HLE17 run on MoNbW (C2/m) finished: mean density of states in a window of roughly ±0.2 eV centred on EF = 0.538 states/eV per atom
MACE-MPA-0+D3(BJ) (machine-learned potential) run on HfTeHI (R3m) finished: volume = 21.9 Å³ per atom
r2SCAN+SOC run on SnV8 (I4/mmm) finished: mean density of states in a window of roughly ±0.2 eV centred on EF = 1.129 states/eV per atom
DFT-PBEsol run on B2La4N3O2 (Cm) finished: mass density = 6.841 g/cm3, average nearest-neighbour interatomic distance = 1.929 Å, unit-cell parameter a = 12.37 Å, b lattice parameter = 3.655 Å, cell parameter along the c axis = 9.049 Å, conventional unit-cell parameter β = 129.4 degrees
MEAM (force field) run on FeNb2 (I4/mmm) finished: minimum optical phonon frequency ω_min at the Γ point (imaginary modes negative) = 132.9 cm^-1
DFT-r2SCAN run on BaGa2Ge2 (Cmcm) finished: formation enthalpy = -0.47 eV atom⁻¹
DFT-PBEsol run on Ti3Al (P63/mmc), Ge substituting for Ti, 1 in 18 finished: unit-cell parameter a = 5.707 Å, cell parameter along the c axis = 4.587 Å, mean dopant–neighbour distance over the 12 closest atoms = 2.826 Å, volume change per atom = -0.501 %
DFT-r2SCAN run on Fe5Ga7Sc (Cm), neutral vacant Fe site (next to 3 Fe and 7 Ga), 26-atom supercell, referenced to the pure elements finished: E_form = 1.19 eV
HSE12s run on Mg6ZnAl (P-6m2), neutral Al vacancy, 48-atom cell (remark: doubtful) finished: mean density of states in a window of roughly ±0.4 eV centred on EF = 0.308 states/eV per atom
DFT-HSE06 run on Cu2HgS2SnTe2 (Fmm2), Ag atom occupying a Hg lattice site, 1 out of 4 finished: energy of substitution = 0.34 eV
mBEEF run on PbClI (P4/nmm), (100) surface, 14.2 Å film finished: calculated VBM–CBM gap = 3.03 eV
PET-OMat-S (machine-learned potential) run on Hf3Si2 (P4/mbm), neutral interstitial Hf, supercell of 30 atoms, under hafnium-rich conditions finished: E_form = 5.72 eV